When rhombohedral Al4C3 (R-3m) (at 5 GPa) is calculated with r2SCAN, the computed lowest direct band-gap energy E_dir is 2.372 eV. When cubic gallium arsenide (at 2 GPa) is calculated with PBEsol, the computed lowest direct band-gap energy E_dir is 0.620 eV. Measurements on GaAs (zincblende, F-43m) at ambient pressure find a band gap of 1.43 eV.